Simulation summary

1. pristine (100) surface of TiN, MoOCl4 adsorbed on a full inhibitor layer of bis(dimethylamino)dimethylsilane (bound by SiMe2(NMe2)2 → SiC4H12N* + C2H6N*; 1.1 per nm²), less one molecule per cell,, surface cell area 1.78 nm², p = 10 Pa: transition-state theory on rev-vdW-DF2//r²SCAN+rVV10 (remark: not checked against measurements; its electronic state is in doubt; with estimated vibrations) lg θ_eq for molecular adsorption at 400 °C, with no reactions considered 0.0
2. diamond cubic Si in Fd-3m, Be on Si's site: DFT-HSE06 (remark: may be too deep) charge-state transition level (−/0) referenced to the VBM 0.25 eV, charge-state transition level (−/0) under the CBM 0.89 eV, charge-state transition level (2−/−) referenced to the VBM 0.54 eV, charge-state transition level (2−/−) under the CBM 0.60 eV; vs measured: Si (Fd-3m): defect level above the valence band = 0.42 eV (for Be, acceptor)
3. the aqueous reaction SiF(SiH3)3 + H2O → SiF(OH)(SiH3)2 + SiH4, undissociated molecules at 1 mol/L in pure water, no explicit solvent: LC-ωPBE-D3(BJ)/SMD//B3LYP-D4 (remark: checked against only a few measurements) ΔG of reaction (25 °C) -87.3 kJ/mol
4. cyclo[CH2CH2CH2CH2CH2CH2] adsorbed on Si-terminated C54-TiSi2(111): rev-vdW-DF2 (remark: this method missed its lab check) adsorption energy (negative values indicate binding) -0.43 eV, formation energy (reference species: CH4(g), H2(g)) 3.38 eV
5. alpha-quartz SiO2 in P3221, Pt on Si's site, net spin 2 μB at charge 0 and 1 μB at charge -1: DD-r²SCAN ΔQ in the one-dimensional configuration coordinate diagram (0/-1) 3.68 amu^½ Å, largest shift in atomic position between the relaxed 0 and -1 charge states 0.48 Å
6. reaction Ti(CH3)2Cp2* → Ti(CH3)2(Cp)* + (Cp)* on Al-terminated Al3Ti(110): r²SCAN+rVV10//rev-vdW-DF2 (remark: the same calculation in rev-vdW-DF2 missed its lab check; may include the slab's own magnetism; it probably has a faster way to split; only an estimate, as no saddle converged) activation energy from the adsorbed reactant 1.92 eV, transition-state energy referenced to the vapour-phase reactant 1.24 eV
7. Zn at the Σ7 (321)[-111] symmetric tilt grain boundary in bcc Mo, one impurity atom per 0.93 nm²: DFT-r2SCAN (remark: not checked against measurements) E_seg^FS (substitutional site in bulk Mo → most stable site on either fracture surface, negative = bound) -1.40 eV
8. CuAl2 in No. 140, titanium substitutional on copper: r²SCAN + defect scattering theory (remark: not checked against measurements) direction-averaged residual resistivity per atomic percent in the dilute limit 14.8 μΩ cm per at.%, specific residual resistivity along the a axis (dilute limit) 15.3 μΩ cm per at.%, c-axis residual resistivity per atomic percent in the dilute limit 14.0 μΩ cm per at.%
9. monoclinic (P21/c) ZrO2 with Al on 6.25% of the cation sites, Gd on 6.25% of the cation sites and compensating vacancies on 3.12% of the O sites, stress-free, one quasi-random Zr28Al2Gd2O62 cell: HSE06 on r²SCAN+rVV10 geometries (remark: not checked against measurements; a more distorted form of the stress-free polar phase is lower; 4f levels left out) energy of the highest filled state with respect to the polar Pca2_1 phase's, with the anions as the alignment reference -0.01 eV, lowest unoccupied level relative to that of the polar Pca21 phase, aligned at the anions 0.09 eV
10. otherwise H-covered 4H-SiC(000-1) with bilayer steps, reaction CH3* + H* → CH4(g) (recombinative desorption) at an atom of a step's edge and the lower terrace's nearest (Si-CH3 and C-H), 2.62 nm² cell: rev-vdW-DF2//r²SCAN+rVV10 (remark: not checked against measurements; a state with two lone dangling bonds may have a lower, spin-polarized form) ΔE to the non-interacting products (reaction energy) 3.13 eV, reaction energy, final state = products on the surface before desorption 2.88 eV, energy needed to release the adsorbed product into the gas phase 0.25 eV
11. bare Cu(100) surface, ordered monolayer of the thiol C6H6S (R-SH → RS* + ½ H2, R = phenyl): rev-vdW-DF2 (remark: not checked against measurements; without the metal adatoms that real thiolates bind; a small difference, which magnifies errors) differential reaction energy per molecule from 3.94 to 4.51 molecules/nm² (negative = favorable) -1.5 eV, differential reaction energy per molecule from 4.51 to 5.26 molecules/nm² (negative = favorable) -1.3 eV
12. first transition state in the aqueous cleavage of the Sn-O bond of Sn(OH)3-OSn(OH)3 (a cluster model of SnO2) by oxalic acid, 3 further explicit waters, etchant at 1 mol/L, a path on which the metal first binds the new group; at this point: Sn-O forms and H transfer: ωB97M-V/SMD//B3LYP-D4 Wiberg bond index (WBI) for the Sn-O bond to the departing group 0.70, charge of the central Sn in Knizia's intrinsic atomic orbital scheme 1.95 e, leaving-oxygen IAO charge -1.04 e, Sn-O WBO (bond being formed) 0.06
13. electron-impact ion-pair formation from gas-phase SiO(OH)2 yielding SiO(OH)⁺ and OH⁻: CCSD(T)//ωB97X-D3(BJ) (remark: not checked against measurements) thermochemical threshold at 0 K 12.74 eV
14. interstitial H near the interface of SiO2 on Si(110), 7.7 Å into the Si from interface 1, bonded to 2 Si at charge +1, bonded to 1 Si at charge -1: DFT-r2SCAN (remark: one site in one model; shallow levels aren't counted) thermodynamically stable charge state with the Fermi level at the Si valence band maximum 1 e, stable charge state at the Si CBM -1 e
15. asymmetric 61.9° grain boundary (1 -5 5)/(-7 -1 1) (Σ17) in CsCl-type NiAl: DFT-r2SCAN (remark: not checked against measurements) γ_GB 1.22 J/m²
16. gas-phase dissociative electron attachment e⁻ + Zr(MeCp)2Me(OMe) → Zr(MeCp)2(OMe)⁻ + CH3: B2GP-PLYP-D3(BJ)//ωB97X-D3(BJ) (remark: not checked against measurements) thermochemical threshold at 0 K 2.37 eV
17. gas-phase reaction [InMeCl2]2 → 2 InMeCl2: a collision-limit estimate on r²SCAN-D4//PBE0-D3(BJ) (remark: not checked against measurements) log10 of the upper-bound first-order rate constant (s⁻¹) in the high-pressure limit at 200 °C 3.6, log10 of the upper-bound first-order rate constant (s⁻¹) in the high-pressure limit at 300 °C 6.2, log10 of the upper-bound first-order rate constant (s⁻¹) in the high-pressure limit at 400 °C 8.0
18. amorphous InGaZnO4, O atom (bonded to 3 In and 1 Ga; to 2 In and 1 Ga without the defect; 3.14 Å from the defect) at an O vacancy holding two H (charge 0; as one H on metal and a hydroxyl; the missing O was bonded to 3 In; nearest metals In at 2.0 Å, In at 2.1 Å, In at 2.3 Å, Zn at 3.0 Å and Zn at 3.2 Å): DFT-r2SCAN (remark: not checked against measurements; a learned potential made the glass; it may ionize in a larger cell; includes a lasting rearrangement of the glass; with the core hole its sign may differ) initial-state O 1s binding energy relative to the average for oxygen in the defect-free film 0.64 eV, initial-state contribution to the O 1s binding energy shift, referenced to the same atom with no defect present 0.44 eV
19. Ga-O bond cleavage by HCl in aqueous solution in Ga(OH)2(H2O)-OIn(OH)2(H2O) (a cluster model for In, Ga, Zn or Sn oxides such as IGZO or ITO), 3 more waters included explicitly, 1 mol dm⁻³ etchant with its components already associated, metal first takes up the new ligand: PBE0-D3(BJ)/SMD//B3LYP-D4 (remark: this method missed its lab check; rough, as its top isn't a saddle; the metal has fewer neighbors than in many solids, so may react far more easily than its film; the metal may hold too few waters; ωB97M-V's barriers on metals are below measured ones; forms with a further bridge, which can be much lower, were left out) maximum Gibbs energy rise from the reactants or any minimum to a later transition state at 25 °C 32.6 kJ/mol, log10 of the pseudo-first-order Eyring rate constant per bond in s⁻¹ at 25 °C and 1 mol/L preassociated etchant 7.1
20. the gas-phase dissociative electron attachment e⁻ + WOS → WS + O⁻: r²SCAN-D4//ωB97X-D3(BJ) (remark: not checked against measurements; a ground state's spin is unsure) thermochemical threshold at 0 K 6.11 eV
21. diamond (C), substitutional tungsten, defect charge +1, spin magnetic moment 1 μ_B: DFT-r2SCAN (remark: rough, as its electronic state depends on the k-points) distance between W and its 4 nearest C neighbours 1.86 Å
22. β-Si3N4 in P63/m, C on N's site next to interstitial H, charge 0, on the N site with 3 Si at 1.73 to 1.74 Å, atom: Si with 3 N at 1.73 to 1.74 Å and 1 C at 1.82 Å, 1.8 Å from the defect: DFT-r2SCAN ground-state partial charge on silicon from Bader analysis 3.02 e, change in Si Bader charge relative to the perfect crystal -0.06 e
23. Ru(cymene) adsorbed on Ru(0001), cymene: p-cymene: optB88-vdW//rev-vdW-DF2 (remark: the same calculation in rev-vdW-DF2 missed its lab check) formation energy relative to Ru(s), CH4(g) and H2(g) 7.35 eV
24. baddeleyite-type HfO2, carbon substitutional on oxygen neighboring a carbon substitutional on oxygen, charge -2, on the O site with 4 Hf at 2.14 to 2.25 Å and the O site with 3 Hf at 2.04 to 2.14 Å, atom: Hf with 5 O at 2.03 to 2.48 Å and 2 C at 2.11 to 2.17 Å, 2.1 Å from the defect: r²SCAN ΔSCF (remark: such values missed their lab check, which had only other elements; the frozen core may make Hf's shifts 10 to 20% too large) ΔE_B(Hf 4f) relative to the perfect crystal -2.05 eV, initial-state term of ΔE_B(Hf 4f) (defective minus perfect crystal) -1.62 eV, final-state term of the Hf 4f CLS (referenced to the defect-free bulk) -0.43 eV
25. amorphous NbN with one Nb atom replaced by Rh, avg. over sites: DFT-r2SCAN (remark: a learned potential made the glass) Bader charge of Rh 0.00 e, Bader atomic volume of Rh 16.1 Å^3, magnetic moment per Rh atom 0.0 μ_B, separation of the rhodium atom from its closest neighbor 2.03 Å
26. NiSi2 in No. 225, chemical (antisite) disorder, S_LRO = 0.89, versus 1 for the ordered crystal and 0 for random site occupancy: DFT-PBEsol crystallographic density D_x 4.83 g/cm3, volume change relative to the perfect crystal with the same number of lattice sites (uncertainty at least 0.5 percentage points) 0.7 %
27. breaking of the Ge-O bond of GeH3-OH with HCl as the aqueous etchant, 3 extra explicit H2O, [preassociated etchant] = 1 M, associative mechanism: PBE0-D3(BJ)/SMD//B3LYP-D4 (remark: this method missed its lab check) Gibbs free energy of association of the separated reactants into the reactant complex at 25 °C 6.8 kJ/mol, ΔG‡(TS1) relative to separated reactants (Ge–Cl formation + 2 H transfers, 25 °C) 25.8 kJ/mol, Gibbs free energy of the intermediate (adduct) relative to the separated reactants at 25 °C 0.0 kJ/mol, free energy of the product complex with respect to the isolated reactants at 25 °C -1.7 kJ/mol
28. gas-phase ion-pair formation e⁻ + AlCl(OtBu) → AlCl⁻ + OtBu⁺ (rearranged) + e⁻: B2GP-PLYP-D3(BJ)//ωB97X-D3(BJ) (remark: not checked against measurements) thermochemical threshold at 0 K 8.73 eV
29. gas-phase dissociation GeMe(CF3) → GeMe + CF3: r²SCAN-D4//ωB97X-D3(BJ) (remark: not checked against measurements) bond strength (BDE, 0 K) 2.61 eV
30. gaseous CH3C(OH)CHCO: ωB97M-V//ωB97X-D3(BJ) (remark: not checked against measurements) adiabatic electron affinity (anion optimises to a rearranged structure) 2.79 eV
31. amorphous In-Zn-O with In:Zn = 1:1, Zn atom (bonded to 5 O; 3.56 Å from the defect) at an O vacancy holding one H (charge +1; as H on metal; the missing O was bonded to 3 In and 1 Zn; nearest metals In at 2.0 Å, In at 2.3 Å, In at 2.5 Å, Zn at 2.6 Å and Zn at 2.6 Å): LAK on r²SCAN geometries (remark: such values missed their lab check; a learned potential made the glass; the sign means little, as η is near 1) QCC C_Q for Zn-67 -11.0 MHz
32. sublimation Ga2(C6H14NO)2(tBu)4(s) → Ga2(C6H14NO)2(tBu)4(g) (C6H14NO has SMILES CC(C)(C)NCC[O-]), molecular crystal, sp. gr. P21/c, Z(primitive) = 2: r²SCAN-D4//rev-vdW-DF2 (remark: the same calculation in rev-vdW-DF2 missed its lab check on differences between like compounds) energy of sublimation in the static-lattice approximation 143.1 kJ/mol, heat of sublimation at 298 K (approximated as static energy − 2RT) 138.2 kJ/mol, static sublimation energy (D4 dispersion term only) 101.9 kJ/mol